r2SCAN+rVV10 gives monoclinic In3Sn in C2/m, monoclinic a volume of 26.0 Å³/atom.